Computed values

GGA-PBE run on molybdenum mononitride (MoN) (#194), neutral Mo vacancy (site 2 of 2), Mo-rich limit, 32-atom supercell (remark: doubtful: it includes the strain energy of another functional's geometry) finished: formation energy E_f = -0.50 eV
GGA-PBE run on cobalt(II) selenide (CoSe) (#194), (11-20) face, t_film = 5.3 Å finished: electronic density of states near the Fermi level (within about 0.4 eV) = 0.885 states/eV per atom